Formula & Space group & Theory & Remark & Alloy formation enthalpy from the Pm$\bar{3}$m parent compounds GaBi$_{3}$ and GaMg$_{3}$ [meV per atom] \\
\hline
GaMgBi2 & P4/mmm & GGA-PBEsol & doubtful: the cell and its end members may not have kept one structure & -57.02 \\